1. single Mo adatom on a 2-ML pseudomorphic Ag film on Mo(110): r2SCAN+rVV10 (remark: the added element's arrangement is assumed) distance to the nearest Ag atom (at the easiest hop's saddle) 2.77 Å, height above the clean surface's outermost atom (at the easiest hop's saddle) 2.25 Å, Bader charge (at the easiest hop's saddle) 0.36 e, magnitude of its Hirshfeld spin moment (at the easiest hop's saddle) 4.68 μB